Calculated properties

| compound | symmetry | functional | result |
|---|---|---|---|
| tetragonal Ni9CrTi2 | P4/mmm | r2SCAN | Ti 3d PDOS per atom integrated over occupied states 3.0; EF-referenced center of mass of the occupied Ti 3d partial DOS -2.92 eV; Cr 3d PDOS per atom integrated over occupied states 5.1; EF-referenced center of mass of the occupied Cr 3d partial DOS -2.37 eV; Ni 3d PDOS per atom integrated over occupied states 8.8; EF-referenced center of mass of the occupied Ni 3d partial DOS -2.21 eV |
| hexagonal PdLa2As2 | P6_3/mmc | r2SCAN+rVV10 | average volume per atom 25.1 Å³/atom |
| CrRu5Ga4 | P4/mmm | r2SCAN | Ga 4p PDOS per atom integrated over occupied states 2.0; EF-referenced center of mass of the occupied Ga 4p partial DOS -4.02 eV |
| triclinic Al3Na7O8 | P-1 | r2SCAN | valence-band separation Ev1 − Ev2 0.00 eV |